DFT results

When Ca2ZrIr3 (P63/mmc) is calculated with r2SCAN meta-GGA, the real relative permittivity (n² − k²) at 633 nm is -1.2 and the ε″(633 nm) is 22.
We ran r2SCAN meta-GGA on LuAuSi (P-6m2, No. 187) and found that its g(E_F) is 0.14 per eV per atom.
When Cs3La2TbS6 (C2/m, No. 12) is calculated with HSE06 hybrid DFT (remark: 4f levels left out), the theoretical direct band gap is 3.39 eV.
We ran r²SCAN shifted to the HSE06 gap on NaBa3Ir2O9 (P6_3/mmc, No. 194) and found that its theoretical optical absorption onset relative to E_g is 0.09 eV, its energy at which direct absorption first reaches 10 per micrometre is 1.33 eV, its direct absorption coefficient at 589 nm is 18 per μm and its ideal solar conversion efficiency of a 0.5 micron thick PV cell without phonon-assisted absorption is 29.5 %.
We ran r2SCAN meta-GGA on Zn2GeAs3 (Cc, No. 9) and found that its average Bader volume of Zn is 16.0 Å³, its average Bader volume of Ge is 19.3 Å³ and its average Bader volume of As is 27.5 Å³.
When BaAg2SnTeSe3 (P1, No. 1) is calculated with r²SCAN+rVV10, the m_h* (23° from c*) is 0.25 m_0, the hole effective mass at 12° from [1−1−1] is 0.37 m_0 and the hole effective mass at 12° from [110] is 0.69 m_0.
When HfZr2Ni2 (P4/mbm, No. 127) is calculated with r2SCAN meta-GGA, the hafnium 5d density of states at the Fermi energy per eV per hafnium atom is 1.25, the zirconium 4d density of states at the Fermi energy per eV per zirconium atom is 0.98 and the nickel 3d density of states at the Fermi energy per eV per nickel atom is 0.41.
When CuZn2TeO6 (P2_1/c, No. 14) is calculated with r2SCAN meta-GGA, the b-axis electron effective mass is 6.4 m_0 and the effective electron mass at 11° to the a direction is 11 m_0.
We ran r²SCAN+rVV10 on CaLa4Bi5 (Immm, No. 71) and found that its ratio of absorption cross-section to particle volume for a small sphere suspended in water at wavelengths of 400 to 700 nm is 12 μm²/μm³ and its ratio of absorption cross-section to particle volume for a small sphere suspended in water at wavelengths of 700 to 1350 nm is 8.1 μm²/μm³.
We ran r2SCAN meta-GGA on Ni2Rh3Pt4 (C2/m) and found that its average Bader volume of Ni is 10.1 Å³, its average Bader volume of Rh is 13.8 Å³ and its average Bader volume of Pt is 16.0 Å³.
We ran r2SCAN meta-GGA on Zr3CoAl3Si2 (P-62m, No. 189) (remark: metallic, and in good metals electrons carry most of the heat) and found that its bulk/shear modulus ratio is 1.62, its longitudinal sound velocity is 6.85 km s⁻¹, its shear wave velocity is 3.99 km s⁻¹, its v_m is 4.42 km s⁻¹, its Debye temperature T_D is 518 K and its minimum lattice thermal conductivity is 1.3 W/mK.
We ran r2SCAN meta-GGA on BaAgAlSn2 (I-4m2, No. 119) and found that its barium electric field gradient (V_zz) is 2.63 ×10²¹ V/m², its EFG asymmetry (Ba) is 0.00, its abs(C_Q) for Ba is 15.0 MHz, its highest nuclear quadrupole resonance frequency of barium is 7.51 MHz, its silver electric field gradient (V_zz) is -3.42 ×10²¹ V/m² and its EFG asymmetry (Ag) is 0.00.